Calculated properties

Crystal & Space group & System & Theory & Remark & Surface energy relative to the bulk and H2 molecules [J/m²] \\
\hline
SiGe & C2/c & (001) surface, 7.2 Å film, hydrogen-capped & r2SCAN meta-GGA & - & 0.180 \\
4H-Ge & P63/mmc & (0001) surface, 13.1 Å film, hydrogen-capped & DFT (PBEsol) & - & 0.294 \\
diamond cubic Si(111) surface & Fd$\bar{3}$m, no. 227 & H-passivated thin film, t = 12.6 Å & DFT (PBEsol) & - & 0.147 \\
SnGeSi4 & P3m1 & (11-20) surface, 4.0 Å film, hydrogen-capped & SCAN & doubtful: it includes the strain energy of another functional's geometry & 0.144 \\
zinc-blende SiC(110) surface & - & H-passivated thin film, t = 9.3 Å & DFT (PBE) & - & -0.093 \\
4H diamond (C) & P6$_{3}$/mmc, no. 194 & (0001) surface plane, H-passivated thin film, t = 8.3 Å & MACE-MPA-0 (machine-learned potential) & - & -1.778 \\
Si$_{3}$Ge(010) surface & Cc, no. 9 & H-passivated thin film, t = 10.0 Å & DFT (PBEsol) & - & 0.195 \\
SnSi$_{2}$Ge$_{3}$(11$\bar{2}$0) surface & P3m1, no. 156 & H-passivated thin film, t = 8.1 Å & DFT-LDA & doubtful: it includes the strain energy of another functional's geometry & 0.070 \\